DFT results

- interstitial H near the interface of SiO2 on Si(001), 0.5 Å into the Si from interface 1, bonded to 2 Si at charge +1, bonded to 1 Si at charge -1: DFT (r2SCAN) (remark: one site in one model; its depth differs with its charge; the same calculation in HSE06 missed its lab check) thermodynamic charge-state transition energy (+1/0) from the top of the silicon valence band 0.50 eV, thermodynamic charge-state transition energy (0/-1) from the top of the silicon valence band 0.66 eV
- lanthanum on the silicon site near the Si4O5N2/silicon(001) interface, 1.5 Å into the amorphous Si4O5N2 from interface 2, at a site bonded to 1 N + 3 O: DFT (r2SCAN) (remark: one site in one model; the same calculation in HSE06 missed its lab check) thermodynamic charge-state transition energy (0/-1) from the top of the silicon valence band 0.25 eV
- interstitial H atom near the interface of a Si2N2O layer on Si(001), 1.0 Å into the Si from interface 1, bonded to 1 Si at charge +1, bonded to 1 Si at charge -1: TASK (remark: one site in one model; one charge is only metastable; includes a wider rearrangement of the stack; its depth differs with its charge; the same calculation in HSE06 missed its lab check) thermodynamic charge-state transition energy (+1/-1) from the top of the silicon valence band 1.69 eV